According to DFT-r2SCAN, AlCoB$_4$ (space group Cmmm, no. 65) has a ρ$_{calc}$ of 4.41 g cm⁻³, an energy relative to competing phases of 214 meV per atom, a cohesive energy per atom of 5.46 eV atom⁻¹ and a DOS at E$_F$ of 0.28 per eV per atom.

According to DFT-r2SCAN, CoIr2Sn3 (space group Amm2) has a ρ$_{calc}$ of 11.65 g cm⁻³, an energy relative to competing phases of 89 meV per atom, a cohesive energy per atom of 4.94 eV atom⁻¹ and a DOS at E$_F$ of 0.26 per eV per atom.

At the DFT-r2SCAN level, Bi$_2$SnPbRbCs (space group P2$_1$2$_1$2$_1$, no. 19) shows a ρ$_{calc}$ of 5.78 g cm⁻³, an energy relative to competing phases of 28 meV per atom and a cohesive energy per atom of 2.37 eV atom⁻¹.

At the DFT-r2SCAN level, Zr$_5$ThGe$_2$O$_{16}$ (space group P-42m, no. 111) shows a ρ$_{calc}$ of 6.50 g cm⁻³, an energy relative to competing phases of 28 meV per atom and a cohesive energy per atom of 6.95 eV atom⁻¹.

According to DFT-HSE06, WAl2C2 (space group P63/mmc) has a ρ$_{calc}$ of 7.51 g cm⁻³ and an energy relative to competing phases of 152 meV per atom.

At the DFT-r2SCAN level, CuAgSb$_2$Se$_4$ (space group P-1, no. 2) shows a ρ$_{calc}$ of 5.83 g cm⁻³, an energy relative to competing phases of 35 meV per atom and a cohesive energy per atom of 2.96 eV atom⁻¹.

According to r2SCAN+U, trirutile VTa$_2$O$_6$ has a ρ$_{calc}$ of 8.09 g cm⁻³ and an energy relative to competing phases of -60 meV per atom.

According to r2SCAN+rVV10, IrLi$_2$Sb (space group F-43m, no. 216) has a ρ$_{calc}$ of 9.15 g cm⁻³, an energy relative to competing phases of 83 meV per atom, a cohesive energy per atom of 3.87 eV atom⁻¹ and a DOS at E$_F$ of 0.43 per eV per atom.